DFT results

Si (silicon), Al_Si-Au_Si, net spin 2 μB at charge 0 and 1 μB at charge -1 by r2SCAN (remark: the spin is unsure; a lower electronic state was found; such values missed their lab check) → emission linewidth at 0 K for electron capture by the 0 charge state 0.06 eV, emission linewidth at 0 K for hole capture by the -1 charge state 0.09 eV
monoclinic hafnia (space group P2_1/c, no. 14), Sn_Hf-Vac_O, on the O site with 3 Hf neighbours at a mean 2.08 Å, net spin 0 μB at charge +2 and 1 μB at charge +1, in a metastable form at charge +2 by DD-r²SCAN (remark: one charge is never the lowest (negative U); the host also self-traps holes; such values missed their lab check) → emission linewidth at 0 K for hole capture by the +1 charge state 0.55 eV
beta-Si3N4 (space group P63/m), Au on Si's site, net spin 0 μB at charge -1 and 1 μB at charge -2, in a metastable form at charge -2 by HISS (remark: the spin is unsure; a lower electronic state was found; such values missed their lab check) → emission linewidth at 0 K for electron capture by the -1 charge state 0.41 eV, emission linewidth at 0 K for hole capture by the -2 charge state 0.41 eV
monoclinic zirconium dioxide, H_i, net spin 0 μB at charge +1 and 1 μB at charge 0 by HSE06 (remark: one charge is never the lowest (negative U); the host also self-traps holes; such values missed their lab check) → emission linewidth at 0 K for hole capture by the 0 charge state 0.54 eV
GaAs (gallium(III) arsenide), Cr_Ga, net spin 2 μB at charge +1 and 3 μB at charge 0 by HSE06 (remark: may be a broken-symmetry spin state; such values missed their lab check) → emission linewidth at 0 K for electron capture by the +1 charge state 0.11 eV
AlN (aluminum nitride), Be_Al-Vac_Al, net spin 1 μB at charge +1 and 0 μB at charge 0, in a metastable form at charge +1 by HISS (remark: the same atoms are lower as another defect; may be a broken-symmetry spin state; the spin is unsure; such values missed their lab check) → emission linewidth at 0 K for electron capture by the +1 charge state 0.52 eV
α-quartz silicon dioxide, Zn_Si, net spin 2 μB at charge +2 and 1 μB at charge +1 by DD-r²SCAN (remark: it has rearranged away from the named sites; the same atoms are lower as another defect; the spin is unsure; such values missed their lab check) → emission linewidth at 0 K for electron capture by the +2 charge state 0.63 eV
4H-silicon carbide, Pt_Si, on the hexagonal site of Si, net spin 0 μB at charge +2 and 1 μB at charge +1 by HISS (remark: such values missed their lab check) → emission linewidth at 0 K for electron capture by the +2 charge state 0.37 eV
β-gallium(III) oxide (space group C2/m, no. 12), N_i, net spin 1 μB at charge 0 and 0 μB at charge -1, in a metastable form at charge -1 by r2SCAN (remark: a lower electronic state was found; the host also self-traps holes; such values missed their lab check) → emission linewidth at 0 K for hole capture by the -1 charge state 0.53 eV
bixbyite In2O3 (space group Ia-3), vacancy of O next to a vacancy of O, net spin 1 μB at charge +3 and 0 μB at charge +2, in a metastable form at charge +3 by r2SCAN (remark: one charge is never the lowest (negative U); the pair isn't bound at some charges; such values missed their lab check) → emission linewidth at 0 K for electron capture by the +3 charge state 0.34 eV
Ge (germanium), Ta_Ge, net spin 1 μB at charge 0 and 2 μB at charge -1 by DD-r²SCAN (remark: such values missed their lab check) → emission linewidth at 0 K for electron capture by the 0 charge state 0.05 eV, emission linewidth at 0 K for hole capture by the -1 charge state 0.05 eV
wurtzite GaN (space group P63mc), interstitial Rh, net spin 1 μB at charge +2 and 2 μB at charge +1 by HISS (remark: such values missed their lab check) → emission linewidth at 0 K for electron capture by the +2 charge state 0.47 eV, emission linewidth at 0 K for hole capture by the +1 charge state 0.40 eV